BaN2O2Th2 in R-3m, No. 166; r2SCAN; calculated E_gap 1.3 eV